Calculated properties

Crystal & Theory & Remark & Energy of the proposed path's top above the adsorbed reactant [eV] \\
\hline
Mo–Br bond scission of MoBr* to Mo* + Br* over Mo(321) & optB88-vdW//rev-vdW-DF2 & the same calculation in rev-vdW-DF2 missed its lab check; no saddle, as the path falls straight to the products & 0.06 \\
Ru(CH3)(CO)2* → Ru(CO)2* + CH3* on Ru(0001) & optB88-vdW//rev-vdW-DF2 & the same calculation in rev-vdW-DF2 missed its lab check; no saddle, as the path falls straight to the products & 0.55 \\